formula  case  theory  remark  stable charge state across the In0.5Ga0.5As band gap [e]
oxygen vacancy near the interface between Al2O3 and As-terminated In0.5Ga0.5As(001)  3.0 Å into the amorphous Al2O3 from interface 2, the lower As-terminated (001) face of In0.5Ga0.5As against Al2O3, at a site bonded to 3 Al  TASK  one site in one model; shallow levels aren't counted; includes a wider rearrangement of the stack  0.00